We ran r2SCAN+rVV10 on a free-standing (100) film of 8 cation layers cut from anatase (I41/amd) TiO2 (2×1 cell, with 4 NH3 taken up on each face per 72 Å² cell) (remark: not checked against measurements) and found that its mean cation Bader charge in cation layer 1 (counted from the surface, mean of both faces) is 2.32 e, its mean cation Bader charge in cation layer 2 (counted from the surface, mean of both faces) is 2.34 e, its mean cation Bader charge in cation layer 3 (counted from the surface, mean of both faces) is 2.36 e and its mean cation Bader charge in cation layer 4 (counted from the surface, mean of both faces) is 2.36 e.

When C in a subsurface interstitial site of stepped Rh(211) (1.4 C/nm², most stable site at depth ≤ 2.15 Å) is calculated with rev-vdW-DF2, the height of C above the clean surface's top atoms is -2.04 Å, the distance from C to the nearest Rh is 1.97 Å and the Bader charge of C is -0.50 e.

When an iron interstitial defect in Al3As4In [P-43m] (chemically ordered alloy) is calculated with HSE06 (remark: a lower state may be missing; this method missed its lab check), the highest stable charge is 2 e and the lowest stable charge is 0.00 e.

When the reaction Ru(Me-amd)2(CO)2* → Ru(Me-amd)(CO)2* + Me-amd* on Ru(0001) (Me-amd: N,N'-dimethylacetamidinate) is calculated with r2SCAN+rVV10//rev-vdW-DF2 (remark: the same calculation in rev-vdW-DF2 missed its lab check; DFT didn't follow the whole path), the activation barrier from the adsorbed reactant is 0.40 eV and the energy of the transition state relative to the gas-phase reactant is -5.13 eV.

When chlorine segregated at the Ru(0001)∥N-terminated wz-AlN(000-1) coincidence interface (Γ = 1/0.76 atoms/nm², 4:3 interface supercell, twisted by 30°, AlN lattice strained 0.5% and 0.5%) is calculated with r2SCAN (remark: not checked against measurements; an idealized interface, with no sites tried inside the AlN; includes a transfer of charge that parted faces wouldn't have), the free-surface segregation energy from a substitutional site in bulk Ru (negative if bound) (solute on the AlN fracture surface) is -5.06 eV.

When substitutional gold on the carbon site in CTa2 [P-3m1] (chemical-potential range limited by precipitation of the pure elements or by vacancies forming spontaneously, without other compounds as competing phases) is calculated with PBEsol on r2SCAN geometries (remark: not checked against measurements), the solution energy (Ta-rich, Au from bulk Au) is 5.94 eV and the solution energy (C-rich, Au from bulk Au) is 7.94 eV.

We ran RPBE on CdTe [F-43m] (in shear on (110) along [1-10], other stresses relaxed) and found that its true shear stress (at 21% shear strain) is 1.51 GPa, its true shear stress (at 24.5% shear strain) is 1.70 GPa, its true shear stress (at 28% shear strain) is 1.88 GPa, its true shear stress (at 31.5% shear strain) is 2.03 GPa, its true shear stress (at 35% shear strain) is 2.19 GPa and its true shear stress (at 38.5% shear strain) is 2.36 GPa.

We ran r2SCAN+rVV10 on the reaction O-H* + O-Ti(NMe2)3* → (O)2Ti(NMe2)2* + HNMe2 (later ligand exchange; following O-H* + Ti(NMe2)4 → O-Ti(NMe2)3* + HNMe2; the grafted Ti is bonded to two O and one OH of the surface) on a-Ta2O5 with 4.7 OH/nm² (1.27 nm² simulation cell) (remark: one patch of a glass that a learned potential made) and found that its zero-point correction to the reaction energy (to the separated products) is 0.02 eV.

We ran PBEsol on Ti at the Σ7 (321)[-111] symmetric tilt grain boundary in fcc Ir (1.21 solute atoms per nm²) (remark: the same calculation in r2SCAN missed its lab check; the solute's site lies off the boundary plane) and found that its segregation energy from its most stable site in bulk Ir (negative if bound) (most stable site) is -0.04 eV.

When a Si atom (bonded to 1 O at 1.62 Å, 1 H at 1.72 Å and 2 Si at 2.35 to 2.39 Å; 2.7 Å from the defect's centre; 1.0 Å into the Si from the interface) at a regular Si-Si bond with added 2 H (charge +2; 0.6 Å into the Si from the interface) in a stack of Si4O5N2 layer on the (001) surface of silicon is calculated with HSE06 (remark: one small model of the interface), the intrinsic-atomic-orbital (IAO) charge of Si (ground state) is 0.79 e.

When one H2O molecule in amorphous-phase As2Se3 (most favorable site in one cell, center to nearest glass atom 3.11 Å before insertion, shortest contact after insertion 2.57 Å for H–Se, no thermal motion) is calculated with r2SCAN+rVV10 (remark: a learned potential made the glass), the Bader charge of the molecule is -0.04 e, the longest bond length in the molecule is 0.975 Å, the largest displacement of an atom of the glass is 0.51 Å and the strain energy of the glass is 0.05 eV.

When an O atom (of a hydroxyl; neighbours In at 2.25 Å (which has 6 O), In at 2.25 Å (6 O), In at 2.63 Å (6 O); H at 0.972 Å; 0.97 Å from the defect) at interstitial H (charge +1; as a hydroxyl; nearest metals Ga at 2.5 Å, In at 2.5 Å, In at 2.6 Å, In at 2.6 Å and In at 3.1 Å) in amorphous In-Ga-O with In:Ga = 3:1 is calculated with LAK on r2SCAN geometries (remark: such values missed their lab check; a learned potential made the glass), the quadrupole coupling C_Q of ¹⁷O is -6.14 MHz and the field-gradient asymmetry η is 0.36.

We ran PBEsol on Mo diffusion along the coincidence interface of Ru(0001) with Si-terminated 3C-SiC(111) (4:3 surface unit cells, twist angle 30°, in-plane strain in SiC of 1.4% and 1.4%) (remark: the same calculation in r2SCAN missed its lab check; an idealized interface) and found that its energy of the substitutional Mo above the most stable state of Mo there is 0.00 eV and its energy of the pair of substitutional Mo and a vacancy on Ru sites above the most stable state of Mo there is 2.15 eV.

We ran r2SCAN molecular dynamics on the recoil ejection of N from the surface of initially clean Mo(100) with 2.5 N atoms added per nm² (7.974 eV primary knock-on atom N in the topmost position, 5 N–Mo bonds to the slab, directed along the normal toward vacuum, 0.79 nm² cell, 0 K, one simulation) and found that its rise of the N (at 5.28 fs) is 0.54 Å, its rise of the N (at 11.43 fs) is 1.07 Å, its rise of the N (at 18.12 fs) is 1.50 Å, its rise of the N (at 30 fs) is 2.02 Å, its rise of the N (at 46.42 fs) is 2.52 Å and its rise of the N (at 68.87 fs) is 3.06 Å.

We ran r2SCAN+rVV10//rev-vdW-DF2 on adsorbed CH3 on the mixed Al/Ir-terminated (110) surface of IrAl with a CH3 precoverage of 7.8 per nm² (periodic surface cell of 1.02 square nanometres) (remark: the same calculation in rev-vdW-DF2 missed its lab check on clean surfaces) and found that its adsorption energy (negative if bound) is -1.02 eV and its change in adsorption energy from the clean surface (positive if weaker) is 0.91 eV.

We ran r2SCAN on substitutional germanium on the yttrium site next to substitutional silicon on the yttrium site in C-type O3Y2 (charge 0, C1 symmetry, local vibrational mode: the 2nd highest of 4, mainly a stretch of O-Si) (remark: its lab check passed, but had no case like this) and found that its harmonic wavenumber is 789 cm-1, its harmonic wavenumber (³⁰Si in place of ²⁸Si at the defect's Si) is 781 cm-1 and its harmonic wavenumber (¹⁸O in place of ¹⁶O at an O 1.68 Å from the defect's Si) is 760 cm-1.